{"compound": "PbPo(BO₃)₂", "space_group": "R-3", "method": "r2SCAN+rVV10", "conduction-band density of states effective mass [m₀]": 1.95, "electron effective mass in the lightest direction [m₀]": 0.76, "heaviest principal electron mass [m₀]": 1.41, "interband spacing to the next-higher band at the electron band edge [eV]": 0.80, "hole density-of-states effective mass [m₀]": 0.84, "smallest principal effective mass of holes [m₀]": 0.60}
{"compound": "Cs₂GeCl₆", "space_group": "Fm-3m", "method": "r2SCAN+rVV10", "conduction-band density of states effective mass [m₀]": 0.61, "electron effective mass in the lightest direction [m₀]": 0.63, "heaviest principal electron mass [m₀]": 0.63, "interband spacing to the next-higher band at the electron band edge [eV]": 4.37, "hole density-of-states effective mass [m₀]": 9.20, "smallest principal effective mass of holes [m₀]": 2.72}
{"compound": "HgBe2F6", "space_group": "C2/c", "method": "r2SCAN+rVV10", "conduction-band density of states effective mass [m₀]": 0.75, "electron effective mass in the lightest direction [m₀]": 0.63, "heaviest principal electron mass [m₀]": 0.91, "interband spacing to the next-higher band at the electron band edge [eV]": 1.60, "hole density-of-states effective mass [m₀]": 9.96, "smallest principal effective mass of holes [m₀]": 3.13}
{"compound": "BiInF₈", "space_group": "P6₂22", "method": "r2SCAN+rVV10", "conduction-band density of states effective mass [m₀]": 0.84, "electron effective mass in the lightest direction [m₀]": 0.66, "heaviest principal electron mass [m₀]": 0.99, "interband spacing to the next-higher band at the electron band edge [eV]": 0.86, "hole density-of-states effective mass [m₀]": 16.83, "smallest principal effective mass of holes [m₀]": 9.26}
{"compound": "PbCu₂GeS₄", "space_group": "P3₁21", "method": "r2SCAN+rVV10", "conduction-band density of states effective mass [m₀]": 2.88, "electron effective mass in the lightest direction [m₀]": 1.25, "heaviest principal electron mass [m₀]": 1.43, "interband spacing to the next-higher band at the electron band edge [eV]": 0.04, "hole density-of-states effective mass [m₀]": 1.41, "smallest principal effective mass of holes [m₀]": 0.77}
{"compound": "YInF6", "space_group": "P-6", "method": "r2SCAN+rVV10", "conduction-band density of states effective mass [m₀]": 0.65, "electron effective mass in the lightest direction [m₀]": 0.54, "heaviest principal electron mass [m₀]": 0.74, "interband spacing to the next-higher band at the electron band edge [eV]": 3.79, "hole density-of-states effective mass [m₀]": 13.44, "smallest principal effective mass of holes [m₀]": 7.31}
{"compound": "InSnF₃", "space_group": "R-3", "method": "r2SCAN", "conduction-band density of states effective mass [m₀]": 3.12, "electron effective mass in the lightest direction [m₀]": 0.81, "heaviest principal electron mass [m₀]": 1.54, "interband spacing to the next-higher band at the electron band edge [eV]": 1.12, "hole density-of-states effective mass [m₀]": 1.22, "smallest principal effective mass of holes [m₀]": 0.64}